Computed values

crystal, case, functional, length of the reacting Al–H bond in the transition-state structure [Å], length of the reacting Al–Cu bond in the transition-state structure [Å], length of the reacting H–Cu bond in the transition-state structure [Å]
clean (111) facet of Cu, "reaction AlHMe2 → AlMe2* + H* (AlHMe2 = hydridodimethylaluminium) at a full inhibitor layer of butanethiol (bound by BuSH → C4H9S* + ½ H2; 6.1 per nm²), 1.48 nm² cell", r²SCAN+rVV10, 2.18, 2.87, 2.62